Computed values

Calculations on Mn diffusion along the coherent interface of Cu(111) with two sheets of h-BN (1:1 heterointerface supercell, azimuthal angle 0°, misfit strain of 0.7% and 0.7% accommodated in BN) with RPBE+D4 (remark: the same calculation in r2SCAN missed its lab check; an idealized interface; the saddle lies below the minimum in this method, so it's no true barrier) yield an activation energy in the easiest direction minus the bulk value of -1.05 eV and a Q_gb,min − Q_bulk + E_seg of -1.19 eV.

Calculations on Zr diffusion along the Σ13 (320)[001] symmetric tilt grain boundary in fcc Cu with r2SCAN (remark: this method missed its lab check; may depend on the cell's width) yield an activation energy in the easiest direction minus the bulk value of -0.08 eV and a Q_gb,min − Q_bulk + E_seg of -1.37 eV.

Calculations on W diffusion along the (11-23)[1-100] symmetric tilt grain boundary in hcp Ru with RPBE (remark: the same calculation in r2SCAN missed its lab check; may depend on the cell's width) yield an activation energy in the easiest direction minus the bulk value of -2.34 eV and a Q_gb,min − Q_bulk + E_seg of -2.61 eV.

With r2SCAN, we obtain for GB diffusion of Re in the Σ5 (310)[001] symmetric tilt GB of fcc Ir (remark: this method missed its lab check; may depend on the cell's width; not relaxed in its magnetic state) an activation energy in the easiest direction minus the bulk value of -2.30 eV and a Q_gb,min − Q_bulk + E_seg of -2.56 eV.

With RPBE, we obtain for in-plane Si diffusion at the Al(111)/TiN(111) coincidence interface (Ti-terminated TiN) (13:12 heterointerface supercell, azimuthal angle 16.1°, misfit strain of -1.7% and -1.7% accommodated in TiN) (remark: the same calculation in r2SCAN missed its lab check; an idealized interface; may depend on the cell's width) an activation energy in the easiest direction minus the bulk value of 0.21 eV and a Q_gb,min − Q_bulk + E_seg of -0.29 eV.

Calculations on in-plane Be diffusion at the Rh(111)/TiN(111) coincidence interface (Ti-terminated TiN) (16:13 heterointerface supercell, azimuthal angle 13.9°, misfit strain of -0.4% and -0.4% accommodated in TiN) with r2SCAN (remark: this method missed its lab check; an idealized interface; metastable, as the host can rebuild around the defect) yield an activation energy in the easiest direction minus the bulk value of -0.35 eV and a Q_gb,min − Q_bulk + E_seg of -0.40 eV.